1. monoclinic hafnium(IV) oxide (010), slab thickness = 5.2 Å: GGA-PBE IP 3.82 eV
2. BiSbTe3, sheet: GGA-PBEsol IP 5.27 eV